Simulation summary

Na3MoCl6 [P-31c] by r2SCAN+U+rVV10 => field gradient Vzz (Mo) -0.31 ×10²¹ V/m², field gradient's asymmetry (Mo) 0.00, quadrupole coupling size (Mo) 0.165 MHz, highest NQR line (Mo) 0.049 MHz, field gradient Vzz (Cl) 10.1 ×10²¹ V/m², field gradient's asymmetry (Cl) 0.21
NbFeOsAl [F-43m] by DFT-r2SCAN => mean Bader basin volume (Nb) 12.1 Å³, mean Bader basin volume (Fe) 13.7 Å³, mean Bader basin volume (Os) 24.4 Å³, mean Bader basin volume (Al) 5.4 Å³